First-principles data

Calculations on tetragonal BeAg2SnSe4 (space group No. 121) with HSE yield a calculated widest gap near the Fermi level of 0.749 eV and a calculated gap between filled and empty levels of 0.749 eV. Calculations on Pb substituting for Nb in Nb3Al2C (space group P4132) (1 in 24) with MACE-MPA-0 (machine-learned potential) yield a substitution energy of 3.67 eV.